DFT results

monoclinic NaICl2 (space group C2/c); r²SCAN+D4; εs: 9.6
rhombohedral MgS (space group R3m); PBEsol; εs: 6.7 [measured: MgS (rock salt, Fm-3m): static permittivity = 11]